Simulation summary

Ti4CO (space group I-4m2)
functional: DFT-r2SCAN
E_f: -1.4 eV per atom